Computed values

r2SCAN on r2SCAN+rVV10 geometries gives a Ru atom (in C10H9Ru; bonded to 8 C, and to 2 Al and 2 Ru of the surface) of reacted RuCp2 (split into C10H9Ru (on Al and Ru) and H (on Ru)) on pristine RuAl(110) (surface coverage 1.00 nm⁻²) (remark: other products may be lower) a ground-state Bader charge of Ru of 0.12 e, a final-state Bader charge of Ru, including the core-hole charge of -0.11 e and a ΔN_Bader of the adsorbate (core-hole state minus ground state, overestimates charge transfer) of 0.92.
r2SCAN+rVV10 predicts that a loss peak (mostly the bend of OH bonded to two Hf) in the infrared difference spectrum (after less before, reacting groups only, field normal to the surface, 20 cm-1 line width) of the step O-H* + HfI4 → O-HfI3* + HI on hydroxylated monoclinic HfO2(-111), with 2.3 terminal OH and 2.3 bridging OH per nm² (1.3 nm² cell) (remark: not checked against measurements; the product may have lower forms) has a loss of infrared intensity per cell, expressed as that of a single line of equal height of 1.3 km/mol.
B2GP-PLYP-D3(BJ)//ωB97X-D3(BJ) gives the process IrO(g) + e⁻ → Ir⁺(g) + O(g) + 2e⁻ (remark: not checked against measurements; a ground state's spin is unsure) a thermochemical threshold at 0 K of 13.61 eV.
transition-state theory on rev-vdW-DF2//r2SCAN+rVV10 gives RuO4 adsorbed on a full inhibitor layer of 1,3-dimethylimidazol-2-ylidene (bound by IMe + H* → C5H9N2*; 0.7 per nm²) on a-SiO2 (4.1 OH/nm²) (1.45 nm² supercell, gas pressure 10 Pa) (remark: not checked against measurements; one patch of a glass that a learned potential made; the slab has a lower form; with estimated vibrations) a log10(equilibrium coverage) of the molecularly adsorbed species at 250 °C, as a fraction of sites and with reactions neglected of -7.2.
HSE06 gives H_i near the HfO2/SiO2/Si0.75Ge0.25(001) interface (Si0.75Ge0.25 strained to Si) (0.7 Å into the amorphous SiO2 from interface 4, the lower (001) face of Si0.75Ge0.25 against SiO2, bonded to 1 O at charge +1, bonded to 1 Si at charge -1) (remark: one site in one model; not converged with the cell's size; its depth differs with its charge; this method missed its lab check) a Fermi level position above the Si0.75Ge0.25 VBM where the stable charge state changes between +1 and -1 of 0.16 eV, a CTL (+1/-1) depth below the Si0.75Ge0.25 CBM of 0.75 eV, a trap energy E_T − E_V for the +1/-1 transition, with respect to the a-HfO2 valence band of 3.67 eV, a (+1/-1) charge transition level below the CBM of amorphous HfO2 of 1.88 eV, a trap energy E_T − E_V for the +1/-1 transition, with respect to the a-SiO2 valence band of 4.25 eV and a (+1/-1) charge transition level below the CBM of amorphous SiO2 of 3.22 eV.
HSE06 ΔSCF on r2SCAN geometries predicts that an O atom (of a hydroxyl; neighbours Ga at 1.86 Å (which has 5 O), In at 2.17 Å (6 O); H at 1.035 Å; 1.03 Å from the defect) at interstitial H (charge +1; as a hydroxyl; nearest metals Ga at 2.3 Å, Zn at 2.6 Å, In at 2.8 Å, In at 2.9 Å and In at 3.0 Å) in InGaZnO4 in the amorphous phase (remark: a learned potential made the glass; includes a lasting rearrangement of the glass; without the cell's charged background, about 0.2 eV higher per unit of positive charge) has an O 1s XPS binding energy shift vs. the mean over O atoms in the defect-free film of 0.58 eV.
transition-state theory on ωB97M-V//PBE0-D3(BJ) with Lindemann falloff predicts that the gas-phase reaction cyclo[C(CH(CH3)2)CH2CH2C(CH3)CHCH] → cyclo[C(C(CH3)2)CH2CHC(CH3)CHCH] + H2 (remark: this method missed its lab check on main-group rates) has a log10 of the rate constant in s⁻¹ at 300 °C in 100 Pa of N2 of -28.3.
r2SCAN+rVV10 gives the reaction Si-O + NH3 → Si-NH2 + H-O of one molecule with one Si-O bond in amorphous SiOₓ with x = 1.75 (modelled as Si40O70) (at one 1.61 Å bond picked as typical, with the attacked Si bonded to 4 O, and the leaving O to 2 Si at an angle of 142° to the bond, before the molecule comes) (remark: the glass is a bond-switching model) a q_Bader(attacked Si) of 3.26 e and a Bader charge of the leaving oxygen of -1.64 e.
rev-vdW-DF2 predicts that MoO(OH)Cl2 adsorbed on Si-terminated Mo5Si3(110) (remark: a bond is so stretched that an adsorbate may be little more than its pieces; some starts fell apart, so it may be short-lived) has a maximum Mo–O bond distance in the adsorbate of 2.27 angstrom and an O–H bond length in the adsorbate of 0.98 angstrom.
CCSD(T)//ωB97X-D3(BJ) predicts that ion-pair production in the gas phase (e + SiF2ClBr → SiFClBr⁺ + F⁻ + e) (remark: not checked against measurements) has a thermochemical threshold at 0 K of 11.41 eV.
r2SCAN gives a single K impurity in porous organosilicate glass (SiCOH) with methyl groups numbering two-thirds of the Si atoms (q = 0 e, averaged over the simulation cells) (remark: the glass is a bond-switching model; charge or spin leaves the guest in some cells) a Bader charge on the potassium (K) atom before migration of 0.42 e, a net spin moment at the initial site of the migration path of 1 μB, a K nearest-neighbor distance before migration of 2.83 angstrom and a glass strain energy at the initial minimum of the migration path of 0.12 eV.
r2SCAN+rVV10 gives perovskite SrZrO3 with 4 Sr replaced by Ca in a supercell of 8 formula units (single SQS cell, stress σ = 0, SG Pm, pseudocubic setting with a ≤ b ≤ c) (remark: not checked against measurements; the perovskite cell's tilts and polarity may come from its cation order) an average M–X–M angle between connected octahedra of 149.9 degrees and a largest deviation of α, β or γ from 90° of 1.2 degrees.
rev-vdW-DF2 predicts that the band of the umbrella of GeH3 bonded to Ge (one mode per cell) at the reacting site before the step GeH3* → GeH* + H2(g) (at two bonded surface atoms (Ge-GeH3 and Ge-H)) on otherwise H-covered Si(110) (1.3 nm² cell) has a harmonic normal-mode frequency of 749 cm⁻¹.
B2GP-PLYP-D3(BJ)//ωB97X-D3(BJ) gives ion-pair production in the gas phase (e + Si(NH2)3 → Si(NH2)2⁺ + NH2⁻ + e) (remark: not checked against measurements) a thermochemical threshold at 0 K of 9.89 eV.
TASK gives V_O defect in the interface region of Al2O3 on GaN(0001) (depth 1.1 Å in the amorphous Al2O3 from interface 1 (Ga-polar (0001) GaN/a-Al2O3), site with 2 Al and 1 Ga neighbours) (remark: one site in one model; a metastable level in HSE06; includes a wider rearrangement of the stack; not converged with the cell's size; a lower structure may be missing; the same calculation in HSE06 missed its lab check) a Fermi level position above the GaN VBM where the stable charge state changes between +2 and +1 of 1.96 eV.
r2SCAN+rVV10 gives the reaction O-H* + SiMe3(NMe2) → O-SiMe3* + HNMe2 (first ligand exchange) on hydroxylated α-Al2O3(1-102), with 4.1 terminal OH and 4.1 bridging OH per nm² (lateral cell area of 1.22 nm²) (remark: not checked against measurements) an energy of the separated products relative to the separated reactants, at the best site found of -1.08 eV.